## PtPd2Al (P4/mmm)
PET-MAD-S 1.6 (machine-learned potential) results
average volume per atom: 15 Å^3/atom